First-principles data

According to RPBE, WPN [P3m1] has a Voigt–Reuss–Hill shear modulus of 141.0 GPa, a Hill Young's modulus EH of 353.5 GPa, a Hill-averaged Poisson ratio of 0.253, a longitudinal wave speed cL in a polycrystal of 6.524 km s⁻¹, a polycrystalline transverse sound velocity of 3.750 km s⁻¹ and a θD from the mean sound velocity of 532.4 K.
According to MACE-MPA-0 (machine-learned potential), the neutral point defect V_Rb in rock-salt RbH (32-atom supercell, H-rich conditions) has a defect formation energy of 0.74 eV.
At the PBE level, the (110) surface of CsKF2 [P4/mmm] (11.7 Å film) shows a mean nearest-neighbor separation of 2.775 Å, a film thickness (nucleus to nucleus) of 9.145 Å and a min. internuclear distance of 2.605 Å.
According to r2SCAN+rVV10, a 2D sheet of GeBi2Te4 [R-3m, rhombohedral] (2-layer-thick film) has a cleavage energy Ecl of 0.30 J/m2.
At the GFN1-xTB (tight binding) level, Si6C5Sn [Pmm2] shows an average volume per atom of 12.9 Å³/atom.
At the PBE level, Y2O2Se [I4/mmm, tetragonal] shows a largest normal-mode wavenumber at the simulation cell's Brillouin-zone center of 607.2 cm-1.
According to PET-OMat-S+D3(BJ) (machine-learned potential), ordered WSe1.5Te0.5 [Pmc21, orthorhombic] (remark: without LO-TO splitting) has a maximum zone-center phonon frequency (no LO-TO splitting) of 292 cm-1.
According to PBEsol, the (001) surface of rock-salt NaCl [Fm-3m] (5.6 Å film) has a valence band maximum below the vacuum level of 6.81 eV. When NaCl (Fm-3m) is measured, the ionisation energy is 9 eV.
According to PBE0@PBE, a (0001) slab of quartz (SiO2) [P3221, trigonal] (film 9.1 angstroms in thickness) has a valence band maximum below the vacuum level of 10.14 eV. Experimentally, SiO2 (amorphous) has an ionisation energy of 9.4 eV.
At the PBEsol level, the neutral point defect Li_i in ordered Ga1.5Al0.5O3 [Cm, monoclinic] (simulation box of 30 atoms) shows a maximum change in position of a host atom of 0.262 Å.
At the PBE level, TiTaRu2 [Fm-3m] shows a unit-cell edge length a of 6.256 Å.
At the rev-vdW-DF2 level, a 2D sheet of 2H-WS2 (5-layer-thick film) shows a cleavage energy Ecl of 0.38 J/m2.
According to PET-MAD-S 1.6 (machine-learned potential), Mo2ZrHfC4 [C2/m, monoclinic] has a lowest ω_opt(Γ) (< 0 if imaginary) of 74.58 cm-1.
According to WC, a (11-20) slab of Al3SbAs2 [P3m1, trigonal] (film 4.2 angstroms in thickness) has a CBM depth below vacuum of 3.57 eV.
According to WC, Fe substituting for Ge (site 2 of 2) in SnGe2N4 [Cc] (25% Fe) has a calculated gap between the highest occupied and lowest unoccupied levels of 0.000 eV.
According to HSE06@PBE, a (110) slab of zinc-blende Si0.5Ge0.5 [F-43m, cubic] (11.9 Å slab, dangling bonds saturated with H) has a calculated smallest valence-to-conduction band gap at the same k-point of 1.604 eV.